Calculated properties

| crystal | symmetry | method | remark | top optical phonon [cm-1] |
|---|---|---|---|---|
| GeO$_{8}$Zr$_{3}$ | I$\bar{4}$2m | DFT-r2SCAN | without LO-TO splitting | 756 |
| chalcopyrite BeGeP$_{2}$ | - | r2SCANh | without LO-TO splitting | 606 |
| YSbSe3 | P21/m | r2SCAN+rVV10 | without LO-TO splitting | 218 |
| AlLiO$_{6}$Si$_{2}$ | C2/c | DFT-HSE06 | without LO-TO splitting | 1113 |
| GeO$_{6}$Ti$_{2}$ | P$\bar{3}$1m | B3LYP | without LO-TO splitting | 746 |
| Mg$_{2}$O$_{5}$W | Cmcm | DFT-r2SCAN | without LO-TO splitting | 889 |
| wolframite-type ScTaO4 | P2/c | r2SCANh | without LO-TO splitting | 843 |
| Ba$_{3}$O$_{6}$Sc$_{2}$ | I4/mmm | DFT-HSE06 | without LO-TO splitting | 645 |